With HSE06 (partly with r²SCAN force constants) + T-matrix and Boltzmann transport, we obtain for As on Zn's site in ZnInGaO4 (R3m) (ordered model, charge +3, no free-carrier scattering, 1e20 defects/cm³, 300 K, relaxation-time approximation) (remark: the same calculation in r2SCAN missed its lab check on dopants that give free carriers; the defect's scattering is probably a little low; the real, disordered material conducts heat much less well) a phonon MFP Λ at κ_cum/κ_L = 50% of 280 nm.